PdSrSb [P6$_3$/mmc] by PBEsol → wavenumber of the lowest-lying optical phonon at the Brillouin zone centre (negative if imaginary) 53.10 cm^-1, basal-plane resistivity due to electron-phonon scattering at 300 K 27.61 μΩ·cm, phonon-limited resistivity along the c axis at 300 K 245.4 μΩ·cm, electron-phonon coupling constant λ 0.582, mean free path of electrons at 300 K 4.444 nm
RuV$_7$ [Im$\bar{3}$m] by MACE-MPA-0 (machine-learned potential) → enthalpy of formation -0.17 eV/atom
InZnMo$_4$C$_2$ [P$\bar{6}$m2] by PBEsol → incompressibility 193 GPa
LaAlO3 [P63/mmc] by GAM (remark: doubtful: it includes the strain energy of another functional's geometry) → enthalpy of formation -2.59 eV/atom [experimental value: LaAlO3 (perovskite, R-3c): formation enthalpy = -1801.6 kJ/mol, or -3.7345 eV/atom (298 K)]
strontium orthogermanate [I4/mmm], +2% (001) biaxial strain by PBEsol → average volume per atom 13.3 Å^3/atom
TiRhCuAl [F-43m] by BEEF-vdW → wavenumber of the lowest-lying optical phonon at the Brillouin zone centre (negative if imaginary) 117.2 cm^-1
CaSr$_2$SbCl$_3$ [P4/mmm] by PET-OMAD-S (machine-learned potential) → stiffness matrix element C44 12.37 GPa, highest Γ-point phonon frequency of the simulation cell 238.6 cm^-1, ν$_{VRH}$ 0.250, speed of sound (longitudinal, polycrystalline) 4.177 km s⁻¹, polycrystalline transverse sound velocity 2.410 km s⁻¹, Debye temperature from elastic wave velocities 249.3 K
CrSe [P63/mmc] by optB86b-vdW (remark: not the ground state) → net magnetic moment μ 1.74 Bohr magnetons per atom
ordered Mg$_{0.2}$Zn$_{0.8}$S [R3m] by PET-OMAD-S+D3(BJ) (machine-learned potential) (remark: without LO-TO splitting) → maximum zone-center phonon frequency (no LO-TO splitting) 419 cm^-1
SnHfSe$_2$Te$_2$ [P$\bar{3}$m1], uniaxial strain ε = -3.6% along [0001] by rVV10 → average volume per atom 28.5 Å^3/atom
VWTe$_4$ [R3m] by rVV10 → net magnetic moment μ 0.16 Bohr magnetons per atom
BaO$_3$ [Aea2], at 2.5 GPa by AM05 → calculated smallest valence-to-conduction band gap at the same k-point 2.585 eV
VTlCs$_2$Se$_4$ [I$\bar{4}$2m] by MACE-MPA-0+D3(BJ) (machine-learned potential) → average volume per atom 34.1 Å^3/atom
BiSc$_2$KO$_6$ [R3], at 8 GPa by LDA (VWN) → calculated electronic band gap 1.41 eV
AlZnAsS [R3m], -3.6% (0001) biaxial strain, out-of-plane dimension fixed by r2SCAN → average nearest-neighbor distance 2.311 Å, d$_{min}$(S–first shell) 2.276 Å, maximum distance from S to its first-shell neighbors 2.343 Å
InCu$_2$BTe$_4$ [I$\bar{4}$] by PET-MAD-S 1.6 (machine-learned potential) → stiffness matrix element C44 37.91 GPa, highest Γ-point phonon frequency of the simulation cell 466.5 cm^-1, ν$_{VRH}$ 0.287, speed of sound (longitudinal, polycrystalline) 3.925 km s⁻¹, polycrystalline transverse sound velocity 2.147 km s⁻¹, Debye temperature from elastic wave velocities 241.1 K